First-principles data

With LAK, we obtain for BeHgS2 in R3m a hole mass (harmonic mean over directions) of 0.460 m_e.
Calculations on BaF2 (barium difluoride) in Fm-3m (constrained to the PbF2 lattice) with GLLB-SC (remark: doubtful) yield a hole mass (harmonic mean over directions) of 3.488 m_e.
Calculations on layered lithium cobalt dioxide (ε_biax = -1% in the (10-10) plane) with PBEsol (remark: doubtful) yield a hole mass (harmonic mean over directions) of 3.749 m_e and a mean in-plane stress, positive in tension of -3.485 GPa.
Calculations on rock-salt MgS in Fm-3m with PBEsol yield a hole mass (harmonic mean over directions) of 0.483 m_e and a highest zone-centre vibration of the computed cell of 306.7 cm⁻¹.
Calculations on K2Te (dipotassium telluride) in Fm-3m (+2% biaxial (001) strain at constant perpendicular cell length) with PBE+D3 (remark: doubtful) yield a hole mass (harmonic mean over directions) of 2.458 m_e.
With AM05, we obtain for zinc-blende ZnS in F-43m (at a pressure of 4.5 GPa) a hole mass (harmonic mean over directions) of 0.378 m_e. When ZnS (zincblende, F-43m) at ambient pressure is measured, the hole mass is 0.59 m_e (300 K).
With PBEsol, we obtain for ceria (ceric oxide) (at a pressure of 5 GPa) a hole mass (harmonic mean over directions) of 1.308 m_e.
Calculations on GaBPSb in P3m1 (ε_biax = +2% in the (0001) plane) with GLLB-SC yield a hole mass (harmonic mean over directions) of 0.219 m_e.